r2SCAN meta-GGA predicts that Y4ZnC2S (P-6m2, no. 187) has an Y 4d projected DOS at the Fermi level (states/eV per Y atom) of 0.19, a Zn 3d projected DOS at the Fermi level (states/eV per Zn atom) of 0.004, a C 2p projected DOS at the Fermi level (states/eV per C atom) of 0.021 and a S 3p projected DOS at the Fermi level (states/eV per S atom) of 0.005.